DFT results

Ag1 N2 P1 (space group I-4m2, No. 119)
functional: r²SCAN+rVV10
density: 5.98 g/cm3
decomposition energy ΔE_d (compound minus competing phases): 214 meV atom⁻¹
atomization energy per atom: 4.18 eV atom⁻¹